DFT results

WC predicts that Y2LuB6 (R-3m) (remark: doubtful: it includes the strain energy of another functional's geometry) has an alloy formation enthalpy from the P6/mmm parent compounds YB2 and LuB2 of 8.145 meV/atom.